First-principles data

compound & space group & method & density of states within about 0.4 eV of the Fermi level [states/eV per atom] \\
\hline
Ag4LaLi3 & Im-3m, #229 & PW91 & 0.459 \\